Simulation summary

Compound & Symmetry & System & Functional & Remark & Result \\
\hline
monoclinic HfO2 & P21/c & La on Hf's site next to Zr on Hf's site, charge 0, spin 1/2, about C1 symmetry, nucleus: Hf with 7 O at 2.00 to 2.29 Å, 2.1 Å from the atom with the most spin & HSE06 hybrid DFT & the isotropic part lacks core polarization & smallest-magnitude principal value of the ¹⁷⁷Hf hyperfine tensor -21.4 MHz; ¹⁷⁷Hf principal hyperfine coupling constant (middle by magnitude) -23.4 MHz; ¹⁷⁷Hf principal hyperfine coupling constant (largest in magnitude) -25.8 MHz \\
a single Ga adatom on monolayer MoS2 & - & - & transition-state theory on rev-vdW-DF2 with r2SCAN+rVV10's prefactor & the same calculation in r2SCAN+rVV10 missed its lab check on barriers; the program warned about an electronic state & site-to-site jump frequency per path along the easiest direction at 25 °C 8.2e+10 s⁻¹; site-to-site jump frequency per path along the easiest direction at 100 °C 1.9e+11 s⁻¹ \\
GaInO4Zn & P2/m, No. 10 & substitutional Li impurity at the Zn site neighboring F in an interstitial position, Ga and Zn ordered in rows, charge +1, spin 3/2, about C1 symmetry, nucleus: F with 1 Li at 1.87 Å, 1 Ga at 1.92 Å and 1 Zn at 1.99 Å, part of the defect, 2.32 Å from the atom with the most spin & r2SCAN on HSE06 geometries & - & atomic spin population (Voronoi partitioning) 0.054 electrons \\
the reaction MoI4* → MoI3* + I* on Si-terminated Mo3Si(110) precovered with 8.9 Si per nm² & - & 1.35 nm² cell & harmonic transition-state theory on r2SCAN+rVV10//rev-vdW-DF2 & the same calculation in rev-vdW-DF2 missed its lab check on clean surfaces' barriers; may be too fast, as any rise to the separated fragments isn't counted & log10 k_fwd (s⁻¹) at 200 °C 10.4; log10 k_fwd (s⁻¹) at 300 °C 10.7; log10 k_fwd (s⁻¹) at 400 °C 10.9; common logarithm of the reaction probability per molecule striking the surface from the gas at 300 °C 0.0 \\
gaseous RuCl3(OH) & - & name: trichloro(hydroxo)ruthenium & G0W0@ωB97X-D3(BJ)//ωB97X-D3(BJ) & not checked against measurements & vertical ionization energy from occupied level 1 (counted from the HOMO, degenerate levels as one) 9.8 eV; vertical ionization energy from occupied level 2 (counted from the HOMO, degenerate levels as one) 10.0 eV; vertical ionization energy from occupied level 3 (counted from the HOMO, degenerate levels as one) 11.5 eV; vertical ionization energy from occupied level 4 (counted from the HOMO, degenerate levels as one) 11.8 eV; vertical ionization energy from occupied level 5 (counted from the HOMO, degenerate levels as one) 12.2 eV; vertical ionization energy from occupied level 6 (counted from the HOMO, degenerate levels as one) 12.8 eV \\
shorted Hf0.5Zr0.5O2-based FeCAP (Pca21 phase, (111) orientation) with Ir(111) electrodes & - & 6 cation planes thick, ordered alloy, fcc Ir strained to fit the film, abrupt single-domain model, polarization counted from cubic fluorite, with 1/2 O removed for each outermost cation at its top interface, polarized toward the top interface & TASK on r2SCAN+rVV10 geometries & the same calculation in HSE06 missed its lab check & Φn (P pointing away from the interface) 2.49 eV; Schottky barrier for electrons ΦBn (P toward the contact) 2.35 eV; hole barrier height for polarization directed away from the interface 2.82 eV; p-type Schottky barrier with polarisation pointing towards the interface 2.96 eV \\
SZn & P63mc, No. 186 & WZ, [10-10] tension, other σij = 0 & r2SCAN meta-GGA & this method missed its lab check & ideal tensile strength (ITS, first local maximum in true stress) 12.2 GPa; σ_ideal/E 0.128 \\
individual Hf atom on free-standing graphene with a pore-6 defect (six atoms of one ring removed), its 6 edge atoms each decorated with a single F & - & - & r2SCAN+rVV10 & this method missed its lab check & relative energy of the permeation transition state (reference: isolated atom) -1.81 eV; energy relative to bulk Hf at the transition state for passing through 4.88 eV; relative energy of the pass-through transition state (zero: adatom on pristine sheet) -0.17 eV \\
Se on Si's site near the interface of pseudomorphic Si0.75Ge0.25 on Si(001) & - & 2.0 Å into the Si from interface 1, Si coordination 4 & r2SCAN meta-GGA & one site in one model; shallow levels aren't counted & stable defect charge at EF − EV = 0, with EV that of Si0.75Ge0.25 1 e; lowest-energy charge state with the Fermi level at the Si0.75Ge0.25 CBM 0.00 e \\
clean Ge(100)-p(2×2) with buckled dimers & - & band of the rock of CH3 bonded to Si (the highest in wavenumber of 3 such; 3 modes per cell) at the reacting site after the step SiMe3(NMe2) → SiMe3* + NMe2*, computational cell 1.3 nm² in area & DFT (PBEsol) & not checked against measurements; the product may have lower forms; rough, from few k-points & sum of the two in-plane components of the infrared intensity per cell 450 km/mol \\
gaseous n-C6H14 & - & name: hexane & binary-encounter-Bethe (BEB) theory on G0W0 levels//ωB97X-D3(BJ) & not checked against measurements & electron-impact total ionization cross section (TICS) at 100 eV 17.3 Å²; electron-impact total ionization cross section (TICS) at 200 eV 13.6 Å²; electron-impact total ionization cross section (TICS) at 500 eV 7.88 Å²; electron-impact total ionization cross section (TICS) at 1000 eV 4.75 Å² \\
reaction CH3C(O)OOH(aq) + Si(OH)3(Ge(GeH3)3)(aq) → CH3COOH(aq) + Si(OH)3(OGe(GeH3)3)(aq) & - & undissociated solutes at 1 mol L⁻¹ in pure water, no explicit solvent molecules & r2SCAN-D4/SMD//B3LYP-D4 & checked against only a few measurements & Gibbs free energy of reaction at 25 °C -436.4 kJ/mol \\
wurtzite ZnO & P63mc & Ag on Zn's site next to a vacancy of Zn, charge -2, spin 1/2, about Cs symmetry, nucleus: O with 2 Zn at 1.89 Å and 1 Ag at 1.97 Å, 1.97 Å from the atom with the most spin & DD-PBE0 on HSE06 geometries & - & isotropic part of the ¹⁷O hyperfine tensor -27.1 MHz; ¹⁷O dipolar hyperfine coupling T (A∥ = a_iso + 2T) -43.3 MHz; atomic spin population (Voronoi partitioning) 0.267 electrons \\
amorphous mixed oxide of indium, gallium and zinc in the atomic proportions 1:2:1 & - & O atom (bonded to 3 In and 1 Ga; 3.41 Å from the defect) at an O vacancy (charge +2; the missing O was bonded to 1 In and 2 Zn; nearest metals Zn at 2.0 Å, In at 2.0 Å, Zn at 2.1 Å, Ga at 3.5 Å and In at 3.7 Å) & HSE06 on r2SCAN geometries & such values missed their lab check; a learned potential made the glass; includes a lasting rearrangement of the glass; the sign means little, as η is near 1 & C_Q (e²qQ/h) of ¹⁷O 2.32 MHz \\
C & Fd-3m, No. 227 & substitutional Ti atom, charge +1, spin 1/2, about C1 symmetry, nucleus: Ti with 12 C at 1.81 to 2.61 Å, part of the defect and with the most spin & r2SCAN on HSE06 geometries & transition-metal guests' couplings missed their lab check; much of the isotropic part may be the PAW potential's error; the orbital term is left out, and may be large; in a test radical the isotropic part was over 25% off the all-electron value & isotropic HFCC of titanium-47 -2.63 MHz \\
p(2×2) asymmetric-dimer phase of clean Si0.5Ge0.5(100) & - & Br atom (bonded to Si of the surface) of reacted HBr (split into Br (on Si) and H (on Ge)), adsorbed at a surface density of 0.82 × 10¹⁴ per cm² & r2SCAN ΔSCF on r2SCAN+rVV10 geometries & not checked against measurements; one random arrangement of the alloy; other products may be lower & Br 3d5/2 core-electron binding energy shift (ΔCEBE) relative to Br bound to H in an isolated HBr molecule -3.31 eV; Br 3d5/2 CLS in the initial-state approximation, relative to Br bonded to H in isolated HBr molecules -0.28 eV; Br 3d5/2 core-level shift minus its initial-state part, relative to Br bonded to H in gas-phase HBr -3.03 eV \\
Pca2₁ Hf0.5Zr0.5O2 with 6.25% Sn on the cation sites & - & epitaxial constraint: polar phase (001), biaxial strain 0%, orientation of lowest energy for this phase, 1 SQS, Hf15Zr15Sn2O64 & r2SCAN meta-GGA & not checked against measurements & short lattice constant of the pseudocubic cell 5.047 Å; middle pseudocubic lattice parameter 5.081 Å; long-axis lattice parameter of the pseudocubic cell 5.275 Å \\
Ga_Si near the Si3N4/Al0.25Ga0.75N heterointerface on the polar faces & - & 2.8 Å into the amorphous Si3N4 from interface 2, the N face, (000-1), of Al0.25Ga0.75N against Si3N4, at a site bonded to 4 N & r2SCAN meta-GGA & one site in one model; one charge is only metastable; the glass itself may hold the carrier; not converged with the cell's size; the same calculation in HSE06 missed its lab check & ε(-2/-3) − E_VBM, Al0.25Ga0.75N 3.60 eV \\
A-La2O3 & - & substitutional Ge impurity at the La site neighboring a substitutional N impurity at the O site, charge 0, on the O site with 4 La at 2.37 to 2.45 Å, atom: N with 1 Ge at 1.80 Å and 3 La at 2.49 to 2.67 Å, part of the defect & HSE06 ΔSCF on r2SCAN geometries & such values missed their lab check & N 1s core-level binding energy shift relative to substitutional N on the O site in charge state -1 1.25 eV \\
beta-Ga2O3 & C2/m & In on Ga's site next to Ti on Ga's site, charge +1, on the Ga site with 6 O at 1.94 to 2.07 Å, atom: O with 1 Ga at 1.87 Å, 1 Ti at 1.87 Å and 1 In at 2.16 Å, 1.9 Å from the defect & r2SCAN meta-GGA & - & O Bader charge q (ground state) -1.23 e; defect-induced change in the Bader charge on oxygen 0.07 e \\
the aqueous cleavage of the Sc-N bond of Sc(OH)F(H2O)-NHSc(OH)2(H2O) (a cluster model of ScN) by HCl & - & 3 further explicit waters, etchant at 1 mol/L, its parts already together, a path on which the metal first binds the new group & r2SCAN-D4/SMD//B3LYP-D4 & this method missed its lab check; includes the metal's uptake of water; the metal may hold too few waters; forms with a further bridge, which can be much lower, were left out & free energy of the pre-reaction complex with respect to the isolated reactants at 25 °C -119.7 kJ/mol; ΔG‡(TS1) vs. separated reactants (Sc–Cl formation, 25 °C) -85.9 kJ/mol; Gibbs free energy of the intermediate (bond intact, new non-water ligand on the metal) relative to the separated reactants at 25 °C -123.8 kJ/mol; Gibbs energy of the Sc–N cleavage/H-transfer transition state TS2 at 25 °C relative to the reactants at infinite separation -79.3 kJ/mol; Gibbs free energy of the product complex relative to the separated reactants at 25 °C -181.2 kJ/mol \\
P-4m2 Si3Ge with 3.8×10²⁰ Pb atoms/cm³ occupying 3.12% of the Ge positions & - & chemically ordered alloy, periodic neutral impurities, r2SCAN lattice of the undoped host, spin-orbit coupling neglected & TASK on r2SCAN geometries & the same calculation in HSE06 missed its lab check & calculated doped-minus-undoped band gap difference using the host-like band edges -0.065 eV \\
an In dangling bond (backed by two P and one O) near the interface of Al2O3 on In-terminated InP(001) & - & 0.5 Å into the InP from interface 1, the upper cation-terminated (001) face of InP against Al2O3, total charge -1, reaction: In-H + H in a bond of the channel → bare In + H2 & HSE06 + transition-state theory with a kT/h prefactor & one path at one site in one model; the bonds that change differ from those named; not checked against measurements & common logarithm of the forward rate coefficient in s⁻¹, with zero-point correction, at 125 °C 2.3; common logarithm of the forward rate coefficient in s⁻¹, with zero-point correction, at 400 °C 6.9; common logarithm of the zero-point-corrected back-reaction rate in s⁻¹ at 125 °C -3.6; common logarithm of the zero-point-corrected back-reaction rate in s⁻¹ at 400 °C 3.4 \\
2H-AlN & - & substitutional Pt impurity at the Al site, charge -2, spin 1/2, about C1 symmetry, nucleus: N with 3 Al at 1.80 to 1.85 Å and 1 Pt at 2.18 Å, 2.18 Å from the atom with the most spin & r2SCAN on HSE06 geometries & - & ¹⁴N quadrupole coupling constant e²qQ/h 1.82 MHz; atomic spin population (Voronoi partitioning) 0.109 electrons \\